Computed values

bare Cu(111), reaction Hf(NMe2)4 → C8H23HfN4* + H* (by C-H scission; Hf(NMe2)4 = tetrakis(dimethylamido)hafnium) at a full inhibitor layer of 1,3-diisopropylimidazol-2-ylidene (bound by IiPr → IiPr*; 1.3 per nm²), less one molecule per cell,, 1.48 nm² cell, gas at 10 Pa / transition-state theory on rev-vdW-DF2//r2SCAN+rVV10 (remark: not checked against measurements; an unconfirmed saddle; assumes that the H is carried off; no path to this product was searched; with estimated vibrations) / log10 of the net rate per site in s⁻¹ at 150 °C, for this reaction in the absence of competing ones -2.5 / log10 of the net rate per site in s⁻¹ at 250 °C, for this reaction in the absence of competing ones -3.1 / log10 of the net rate per site in s⁻¹ at 350 °C, for this reaction in the absence of competing ones -3.4